DFT results

C16H28CuN2O2 in C2/c, ε_biax = -2.25% in the (100) plane, all other strains zero; mBEEF; net moment 0.0 μB per atom
GaTlIr2Fe2Hf2 in P-4m2; r²SCAN; reflectance at 589 nm 53.36 %; refractive index at 589 nm 4.371; extinction coefficient at 589 nm 2.939; refractive index at 193 nm 1.828; extinction coefficient at 193 nm 2.385